alpha-Al2O3 (R-3c), C on Al's site next to C on O's site, charge +3
functional: DFT (r2SCAN)
remark: such values missed their lab check, which had only other elements
initial-state chemical shift of the aluminum 2p binding energy for one atom 2.4 Å from the centre of the defect, referenced to the perfect lattice: 1.14 eV
initial-state Al 2p core-level binding-energy shift relative to the perfect crystal (single atom 2.9 Å from the defect center, lower value of the 2 inequivalent sites at that distance): 1.41 eV
initial-state chemical shift of the aluminum 2p binding energy, referenced to the perfect lattice, for the atom with the higher value of 2 distinct kinds lying 2.9 Å from the centre of the defect: 1.52 eV
initial-state chemical shift of the aluminum 2p binding energy for one atom 3.0 Å from the centre of the defect, referenced to the perfect lattice: 1.38 eV
initial-state chemical shift of the aluminum 2p binding energy for one atom 3.1 Å from the centre of the defect, referenced to the perfect lattice: 1.22 eV
initial-state chemical shift of the aluminum 2p binding energy for one atom 3.5 Å from the centre of the defect, referenced to the perfect lattice: 1.07 eV